[r2SCAN with HSE06 band edges] rhombohedral BaTiO3, C_O defect, best-case growth conditions for incorporation, μ_C = 0 eV and μ_O = -4.56 eV with the elemental standard states as zero (remark: not checked against measurements): formation energy at the VBM for charge state -2 = 8.47 eV
[rev-vdW-DF2] SiI2CH3 adsorbed on Si-terminated C54-TiSi2(111): d(Si_ads–Ti_surf), shortest = 2.58 Å, minimum Si(ads)-Si(surf) bond distance = 2.79 Å, d(I_ads–Si_surf), shortest = 3.00 Å, internal C-H bond length of the adsorbate = 1.10 Å, internal C-Si bond length of the adsorbate = 1.90 Å, maximum Si–I bond distance in the adsorbate = 2.66 Å
[ωB97M-V//ωB97X-D3(BJ)] gas-phase dissociative ionization e⁻ + TeH(OMe) → Te(OMe)⁺ + H + 2 e⁻ (remark: not checked against measurements): thermochemical threshold at 0 K = 10.94 eV
[r2SCAN] Σ17(530)[001] STGB in bcc Nb (remark: not checked against measurements; may depend on the cell's size): work of separation W_sep to relaxed, clean crystal surfaces = 3.66 J m-2
[HSE06 ΔSCF] structural model 2 of SiO2 on (001)-oriented Si, Si atom (bonded to 1 H at 1.55 Å, 1 O at 1.73 Å and 3 Si at 2.40 to 2.52 Å; bonded to the added H; 2.0 Å into the Si from the interface) at interstitial H (charge -1; 2.5 Å into the Si from the interface) in a stack (remark: atoms' shifts narrowly missed their lab check; one small model of the interface; the frozen core made Si's shifts 12% too large in test molecules): Si 2p CLS vs. the average BE inside defect-free Si = 0.35 eV
[r2SCAN+rVV10] clean AlAs(110), band of the bend of AsH bonded to three Al (the higher in wavenumber of 2 such; one mode per cell) at the reacting site after the step AsH2C(CH3)3(g) → AsHC(CH3)3* + H* (at two bonded surface atoms (bare Al and bare As)), computational cell 1.4 nm² in area (remark: the product may have lower forms): harmonic frequency ω = 578 cm-1, ω_harm (D in place of H) = 420 cm-1
[r2SCAN] yttrium interstitial in amorphous SiO2, q = +1 e, averaged over the simulation cells (remark: this method missed its lab check; a learned potential made the glass; a lower path may be missing): barrier for 10 Å migration out of its deepest site = 3.42 eV
[DD-PBE0] chlorine substituting for oxygen in amorphous indium gallium zinc oxide (In:Ga:Zn = 2:1:2), O site originally coordinated by Zn (1.98 Å) and two In (2.08 and 2.09 Å) (remark: a learned potential made the glass; not checked against measurements; one site in one model; the ion has left its site, so it's more like an interstitial near a neutral vacancy): transition level (+/-) below Ec = -0.11 eV
[r2SCAN on r2SCAN+rVV10 geometries] dried amorphous SiO2, with strained, exposed Si and 1.4 free OH per nm², surface O atom (bonded to Si, and to O of the adsorbate; 0.5 Å below the adsorbate-free surface's top heavy atom) beside adsorbed atomic O, coverage 0.69 per nm² (remark: one small patch, and a learned potential made the glass; the surface is metastable, as it has a lower form; a bond of the surface opens; less sure, as electrons probably drifted into a level that the hole pulls down): q_Bader(O) with the core hole (hole charge included) = -0.46 e
[PBE0-D3(BJ)//ωB97X-D3(BJ)] gas-phase dissociative ionization e⁻ + SiH3(NMe2) → SiH2(NMe2) + H⁺ + 2 e⁻ (remark: not checked against measurements): thermochemical threshold at 0 K = 17.19 eV
[r2SCAN+rVV10] MgCl2(10-14), reaction Mg* + 2 Cl* + 2 H2(g) → Mg vacancy + MgH2(g) + 2 HCl(g) at a top Mg atom (originally bonded to 5 Cl), 1.56 nm² cell (remark: this method missed its lab check on which materials etch): overall reaction energy per removed atom = 7.29 eV
[r2SCAN-D4/SMD//B3LYP-D4 with 12 explicit outer waters] aqueous half-reaction [MoO(OH)4]⁻ + H2O + H⁺ + e⁻ ⇌ [Mo(OH)5(H2O)]⁻ (remark: the method's mean absolute error on like measurements is 0.30 V): standard reduction potential vs. SHE = -0.76 V
[HSE06 on r2SCAN geometries] amorphous InGaZnO4 of low density (5.53 g/cm³), In atom (bonded to 5 O; 3.92 Å from the defect) at an O vacancy holding one H (charge +1; as H on metal; the missing O was bonded to 1 Ga and 3 Zn; nearest metals Ga at 1.9 Å, Zn at 2.1 Å, Zn at 2.7 Å, Zn at 3.3 Å and Zn at 3.4 Å) (remark: such values missed their lab check, which had only other elements; a learned potential made the glass): ¹¹⁵In quadrupolar coupling constant C_Q = 341 MHz
[r2SCAN+rVV10] β-Si3N4(0001) with 6.0 OH and 6.0 NH per nm², carrying the product of O-H* + MoO2(acac)2 → O-MoO2(acac)* + Hacac, reaction MoO2(acac)* + H2 → MoHO2* + Hacac, 1.50 nm² cell (remark: the slab has a lower form): zero-point correction to the TS energy referenced to the separated reactants = 0.13 eV
[CCSD(T)//ωB97X-D3(BJ)] the gas-phase dissociation SiCl(NHMe) → Si(NHMe) + Cl (remark: not checked against measurements): D_0 = 4.47 eV
[PBEsol ΔSCF on r2SCAN+rVV10 geometries] clean InP(110), C atom (bonded to 3 H and C) of intact adsorbed acetic acid, adsorption density 0.68 nm⁻² (remark: not checked against measurements): C 1s core-electron binding energy shift (ΔCEBE) relative to C bound to 3 H and C in an isolated AcOH molecule = -0.88 eV
[HSE06 ΔSCF on r2SCAN geometries] zinc blende GaAs (space group F-43m), O_As–O_As pair, charge +2, atom: As with 4 Ga at 2.44 to 2.56 Å, 3.8 Å from the defect (remark: such values missed their lab check; one k-point can split like atoms by about 0.3 eV): As 3d core-level shift relative to the perfect crystal = 0.47 eV
[harmonic transition-state theory on rev-vdW-DF2] elementary step Al(N(CH3)2)2F* → Al(N(CH3)2)F* + N(CH3)2* on the Al termination of γ-TiAl(110) (remark: this method missed its lab check on barriers): log10 of the rate constant of the forward reaction in s⁻¹ at 200 °C = 3.3, log10 of the rate constant of the forward reaction in s⁻¹ at 300 °C = 5.1, log10 of the rate constant of the forward reaction in s⁻¹ at 400 °C = 6.4, common logarithm of the rate constant of the back reaction in s⁻¹ per site, at 300 °C and unit coverages = 6.8, log10 of the reactive sticking coefficient at 300 °C = 0.0
[r2SCAN] TiSi (space group Pnma), freestanding nanowire (growth direction [100], diameter 0.59 nm), 12 atoms per unit cell, composition Ti6Si6 (remark: partly reconstructed from the ideal cut; magnetic here, unlike the bulk, perhaps spuriously): maximum atomic magnetic moment = 1.14 μ_B, lowest signed atom-resolved magnetic moment (positive along the largest moment) = -0.99 μ_B, sum of local magnetic moments per 12-atom cell = 1.42 μ_B
[r2SCAN-D4//ωB97X-D3(BJ)] dissociative electron attachment to gas-phase WCl3(NH2) yielding WCl2(NH2)⁻ + Cl (remark: not checked against measurements; a ground state's spin is unsure): thermochemical threshold at 0 K = 2.99 eV
[rev-vdW-DF2] Os lattice-matched in-plane to an Ni(100) substrate (remark: the same calculation in r2SCAN+rVV10 missed its lab check on wetting): ΔE per atom for adding monolayer 1 from unstrained bulk metal (< 0 for wetting) = 0.91 eV, formation energy per atom of monolayer 2 relative to the unstrained bulk metal = 1.14 eV, formation energy per atom of monolayer 3 relative to the unstrained bulk metal = 0.77 eV, surface energy change Δγ at 1 ML, with the film metal referenced to its bulk = 2.37 J m-2, Eb(1 ML) = (E_slab + N E_atom − EML/slab)/N = 7.81 eV, subsurface burial energy of the first monolayer, per atom (negative if burial is favored) = -0.20 eV
[scalar-relativistic CCSD(T)] pair of neutral He and W atoms in vacuum, head-on impact, CM-frame energies, lowest electronic state obtained (remark: not checked against measurements): minimum interatomic separation R_min in a collision at 300 eV = 0.4711 Å, minimum interatomic separation R_min in a collision at 1000 eV = 0.2973 Å, minimum interatomic separation R_min in a collision at 3000 eV = 0.1828 Å
[RPBE ΔSCF on r2SCAN+rVV10 geometries] clean W(110), Hf atom (bonded to 4 I, and to 4 W of the surface) of intact adsorbed HfI4, adsorption density 0.88 nm⁻² (remark: not checked against measurements; partly dissociated, with a bond stretched by over 18%; less sure for a transition metal in a compound): Hf 4f7/2 CLS relative to Hf coordinated to 4 I in an isolated HfI4 molecule, with the pre-adsorption surface work function added = -3.29 eV
[r2SCAN+rVV10] polar orthorhombic (Pca21) HfO2 with Eu on 6.25% of the cation sites and compensating vacancies on 1.56% of the O sites, at zero stress, single quasirandom Hf30Eu2O63 supercell without domain walls, tensor axes: 1 long axis, 3 along P (P = 0 in fluorite): clamped-ion piezoelectric constant e33 = 0.58 C/m2, internal-strain contribution to the piezoelectric constant e33 = -2.03 C/m2, frozen-ion elastic constant C33 = 441 GPa
[r2SCAN ΔSCF] c-Si, Al_Si–Cu_i pair, charge 0, atom: Si with 3 Si at 2.35 to 2.37 Å, 1 Al at 2.47 Å and 1 Cu at 2.66 Å, 2.5 Å from the defect (remark: such values missed their lab check; one k-point can split like atoms by about 0.3 eV; the frozen core may make Si's shifts 10 to 20% too large): Si 2p core-level shift relative to the perfect crystal = -0.32 eV, initial-state term of ΔEB(Si 2p) (defective minus perfect crystal) = -0.27 eV, ΔEB(Si 2p) due to final-state effects (vs. the pristine host) = -0.05 eV
[scalar-relativistic r2SCAN] an isolated pair of neutral Mg and K atoms, lowest electronic state found, head-on collision, by centre-of-mass energy (remark: not checked against measurements): minimum interatomic separation R_min in a collision at 1 eV = 2.595 Å, minimum interatomic separation R_min in a collision at 3 eV = 2.089 Å, minimum interatomic separation R_min in a collision at 10 eV = 1.587 Å, minimum interatomic separation R_min in a collision at 30 eV = 1.252 Å, minimum interatomic separation R_min in a collision at 100 eV = 0.903 Å, minimum interatomic separation R_min in a collision at 300 eV = 0.626 Å
[LAK on r2SCAN geometries] amorphous In-Zn oxide (In:Zn = 1:3), O atom (neighbours Zn at 1.92 Å (which has 3 O), Zn at 1.98 Å (4 O), In at 2.15 Å (6 O); 2.23 Å from the defect) at an O vacancy holding one H (charge -1; as H on metal; the missing O was bonded to 1 In and 3 Zn; nearest metals Zn at 1.5 Å, Zn at 1.7 Å, Zn at 1.8 Å, Zn at 2.6 Å and Zn at 2.9 Å) (remark: such values missed their lab check; a learned potential made the glass; metals trap two of the electrons, and in HSE06 such forms are almost never as stable as charge +1): nuclear quadrupole coupling constant C_Q of ¹⁷O = 4.36 MHz, asymmetry parameter η of the electric field gradient tensor = 0.72
[transition-state theory with Eckart tunneling on PW6B95-D3(BJ)//ωB97X-D3(BJ)] the gas-phase reaction HfCl4 + Si(NH2)4 → Hf(NHSi(NH2)3)Cl3 + HCl, second reactant: a molecular model of an amino group; surface modeled: silicon nitride (remark: not checked against measurements; the pair has a much lower bound form, so the molecule may stay on the site instead; another of the model's groups binds in the highest saddle, which may lie too low; overstated, as the saddle lies below the reactants; the pair may be trapped as a complex): log10(k∞/cm³ molecule⁻¹ s⁻¹) at 100 °C = -13.2, log10(k∞/cm³ molecule⁻¹ s⁻¹) at 200 °C = -13.6, log10(k∞/cm³ molecule⁻¹ s⁻¹) at 300 °C = -13.9, log10(k∞/cm³ molecule⁻¹ s⁻¹) at 400 °C = -14.0
[r2SCAN-D4//rev-vdW-DF2] sublimation of 1/4 Rh4F20(s) to RhF5(g), P21/c molecular crystal with 2 formula units in the primitive unit cell (remark: the same calculation in rev-vdW-DF2 missed its lab check on differences between like compounds; a free molecule has an imaginary mode; a free molecule's electronic state is unsure): static sublimation energy without vibrational contributions = 169.3 kJ mol⁻¹, sublimation enthalpy ΔH_sub at 298 K = 163.1 kJ mol⁻¹
[rev-vdW-DF2] dissociation of adsorbed CH3OH into adsorbed CH3O and H on Rh(111): O-H separation at the saddle point for the dissociating bond = 1.56 Å, modulus of the imaginary harmonic frequency of the transition structure on a rigid slab = 542 cm-1, net Bader charge of the adsorbate at the transition state = -0.26 e, zero-point vibrational energy correction to the forward reaction barrier = -0.23 eV
[PBE0-D3(BJ)//ωB97X-D3(BJ)] electron-impact ion-pair formation from gas-phase BCl2 giving BCl⁺ and Cl⁻ (remark: not checked against measurements): thermochemical threshold at 0 K = 9.96 eV
[PBEsol] Al3Sc, type-B ledge (close-packed, with a triangular microfacet as its riser) on the (111)-oriented surface, L12 structure, unreconstructed, one layer high, from the vicinal (332) surface with terraces 13.3 Å wide, second lowest-energy edge termination in PBEsol at midway chemical potentials, whose least coordinated atom is Sc with 7 neighbours, with 0.33 more Sc atoms per period than the crystal and its terraces would have: decrease in step formation energy per step period upon structural relaxation = 9 meV, broken-bond count per step-edge repeat length (terrace contribution subtracted, neighbour cut-off 3.46 Å) = 4, period along the step edge = 5.76 Å, height of the surface step = 2.35 Å